* Zr2RuPtNi2Si4 (C222): WC (remark: doubtful: it includes the strain energy of another functional's geometry) ΔHf -0.85 eV per atom
* Ta3Nb4VC5N3 (Cm): MACE-MPA-0 (machine-learned potential) ΔHf -0.48 eV per atom